DFT results

We ran r2SCAN+rVV10 on CsHS in I4/m and found that its net magnetic moment is 0.00 μB/atom. When WTiCs2N4 in I-4 is calculated with r2SCAN, the net magnetic moment is 0.00 μB/atom. We ran r2SCAN on TbNa3Cl6 in R3 (remark: 4f moments left out) and found that its net magnetic moment is 0.00 μB/atom. When LuZnPO in P4/nmm is calculated with r2SCAN, the net magnetic moment is 0.00 μB/atom.